First-principles data

Li4Np3VSe8 in R-3m, No. 166 by r²SCAN => spin polarisation of the current 100 %
ordered Cs0.5Rb0.5Br0.5Cl0.5 in F-43m, No. 216 by r²SCAN+rVV10 => V/N 34.3 Å³/atom